HSE predicts that a defect pair of Cl at the C position and interstitial F in 4H-SiC (P63mc) (4H polytype, charge +1, spin 1/2, on the hexagonal site of C, about C1 symmetry, nucleus: C with 4 Si at 1.86 to 1.90 Å, 4.38 Å from the atom with the most spin) has an A_iso(¹³C) of 30.2 MHz, a dipolar ¹³C hyperfine coupling constant T (A∥ = a_iso + 2T) of 0.98 MHz, an integrated spin magnetization in the atom's Voronoi volume of 0.013 electrons, a spin-up minus spin-down s occupation in the atom's PAW sphere of 0.004 electrons and a p-orbital spin population in the atom's PAW sphere of 0.004 electrons.